DFT results

rutile SnO2 [P42/mnm], pair made of Sb on the Sn site and Zn on the Sn site (Sb_Sn–Zn_Sn), charge 0, spin 1/2, about Cs symmetry, nucleus: Sb with 6 O at 1.94 to 2.03 Å, part of the defect, 4.99 Å from the atom with the most spin by DFT-HSE06 -> CQ(¹²¹Sb) -70.9 MHz, asymmetry of the EFG tensor 0.80, local spin population from Voronoi analysis 0.000 electrons